Simulation summary

## In2Ga2N3As in Pmm2, +1.2% biaxial strain in the (010) plane
PET-OMAD-S (machine-learned potential) results
lowest zone-center optical phonon frequency (negative if imaginary): 53.12 cm⁻¹

## Ga2AlBP4 in R3m, (11-20) plane strained biaxially by -1.5%
DFT-r2SCAN results
lowest zone-center optical phonon frequency (negative if imaginary): 71.89 cm⁻¹

## zinc-blende InP in F-43m, +2% biaxial strain in the (110) plane
DFT (LDA) results
lowest zone-center optical phonon frequency (negative if imaginary): 291.6 cm⁻¹

## Pb3Ge5 in Amm2, +1.5% biaxial strain in the (010) plane
PET-OMat-S (machine-learned potential) results
remark: doubtful: it relaxed to a cell whose proportions differ from the given one's by over 8%
lowest zone-center optical phonon frequency (negative if imaginary): 17.51 cm⁻¹

## α-CO in P213, at 0.5 GPa
vdW-DF3-opt2 results
lowest zone-center optical phonon frequency (negative if imaginary): 45.05 cm⁻¹

## BaCa2MgO in P4/mmm
DFT (LDA) results
lowest zone-center optical phonon frequency (negative if imaginary): 91.23 cm⁻¹

## ordered InP0.2Sb0.8 in R3m, (0001) plane strained biaxially by -1.5%
MACE-MPA-0 (machine-learned potential) results
lowest zone-center optical phonon frequency (negative if imaginary): 24.72 cm⁻¹

## AgAl5 in P-1
EAM (force field) results
lowest zone-center optical phonon frequency (negative if imaginary): 78.19 cm⁻¹

## Cs2PbSe2O8 in R-3m
DFT-r2SCAN results
lowest zone-center optical phonon frequency (negative if imaginary): -26.70 cm⁻¹
orientationally averaged electronic relative permittivity εr,∞: 3.114
direction-averaged n(0): 1.765
optical birefringence (extraordinary minus ordinary): -0.074

## SbSeCl in P63mc
r2SCAN+D3(BJ) results
lowest zone-center optical phonon frequency (negative if imaginary): 23.12 cm⁻¹

## Li3AgSn2O6 in P21
SevenNet-0 (machine-learned potential) results
lowest zone-center optical phonon frequency (negative if imaginary): 49.41 cm⁻¹

## Ti2WNi in Fm-3m
PET-OMat-S (machine-learned potential) results
lowest zone-center optical phonon frequency (negative if imaginary): 183.5 cm⁻¹

## KAg2BiCl6 in R-3
DFT-r2SCAN results
lowest zone-center optical phonon frequency (negative if imaginary): 34.22 cm⁻¹
orientationally averaged electronic relative permittivity εr,∞: 3.070
direction-averaged n(0): 1.752
optical birefringence (extraordinary minus ordinary): -0.250

## Al3As2Sb in I-4m2, external pressure of 4 GPa
DFT-PBEsol results
lowest zone-center optical phonon frequency (negative if imaginary): 58.84 cm⁻¹
mean κ_lat (T = 300 K): 25.93 W m-1 K-1
κL perpendicular to c at 300 K: 29.44 W m-1 K-1
orientation-averaged phonon thermal conductivity at 300 K for isotopically pure material: 26.21 W m-1 K-1

## L12 TiPd3, (001) plane strained biaxially by +1%
SevenNet-l3i5 (machine-learned potential) results
lowest zone-center optical phonon frequency (negative if imaginary): 33.27 cm⁻¹

## AuS2I in C2221
PET-OMat-S+D3(BJ) (machine-learned potential) results
lowest zone-center optical phonon frequency (negative if imaginary): 37.72 cm⁻¹

## dimagnesium tricarbide (Mg2C3) in Pnnm, +6.75% shear deformation between [001] and [010]
DFT-PBEsol results
lowest zone-center optical phonon frequency (negative if imaginary): 102.7 cm⁻¹
orientationally averaged electronic relative permittivity εr,∞: 5.641
direction-averaged n(0): 2.375

## In3Ga2P2Sb3 in R3m
PET-OMAD-S (machine-learned potential) results
lowest zone-center optical phonon frequency (negative if imaginary): 25.81 cm⁻¹

## Pb3Sn2Se2Te3 in R3m
MACE-MPA-0 (machine-learned potential) results
lowest zone-center optical phonon frequency (negative if imaginary): 26.83 cm⁻¹

## HgZn5Se6 in P3m1
PET-MAD-S 1.6+D3(BJ) (machine-learned potential) results
lowest zone-center optical phonon frequency (negative if imaginary): 19.40 cm⁻¹

## TaPt2 in Immm
rev-vdW-DF2 results
lowest zone-center optical phonon frequency (negative if imaginary): 108.8 cm⁻¹

## WPt in Amm2
MACE-MPA-0 (machine-learned potential) results
lowest zone-center optical phonon frequency (negative if imaginary): 77.04 cm⁻¹

## HfZrNbN3 in P63mc
DFT-PBEsol results
lowest zone-center optical phonon frequency (negative if imaginary): 64.41 cm⁻¹
ρph(300 K) in the ab plane: 42.04 μΩ cm
300 K lattice-scattering resistivity along c: 33.67 μΩ cm
electron-phonon coupling constant λ: 0.334
mean free path of electrons at 300 K: 8.575 nm

## ZnCd3SSe2Te in Cm, +2% uniaxial strain along [010]
DFT-HSE06 results
lowest zone-center optical phonon frequency (negative if imaginary): 36.34 cm⁻¹

## Ru3Zn in P4/mmm, on the lattice of Co3Zn
DFT-HSE06 results
lowest zone-center optical phonon frequency (negative if imaginary): 173.6 cm⁻¹

## Ga2B5As2Sb5 in R3m
MACE-MPA-0 (machine-learned potential) results
remark: doubtful: it relaxed to a cell whose proportions differ from the given one's by over 8%
lowest zone-center optical phonon frequency (negative if imaginary): 25.00 cm⁻¹

## Cs3AuCl2 in I4/mmm
MACE-MPA-0 (machine-learned potential) results
lowest zone-center optical phonon frequency (negative if imaginary): 20.56 cm⁻¹

## AgCs2AlF6 in Fm-3m
DFT-PBEsol results
lowest zone-center optical phonon frequency (negative if imaginary): 74.98 cm⁻¹
mean κ_lat (T = 300 K): 1.402 W m-1 K-1
orientation-averaged phonon thermal conductivity at 300 K for isotopically pure material: 1.402 W m-1 K-1

## PdO2F in C2221, keeping the NiO2F lattice
PET-OMat-S (machine-learned potential) results
lowest zone-center optical phonon frequency (negative if imaginary): 119.8 cm⁻¹

## AgBi3S6 in P-1
optPBE-vdW results
lowest zone-center optical phonon frequency (negative if imaginary): 28.56 cm⁻¹

## CsKCdS2 in P3m1
PET-MAD-S 1.6 (machine-learned potential) results
lowest zone-center optical phonon frequency (negative if imaginary): -30.43 cm⁻¹

## Ti2NbBi in P4/mmm
DFT-PBEsol results
lowest zone-center optical phonon frequency (negative if imaginary): 117.5 cm⁻¹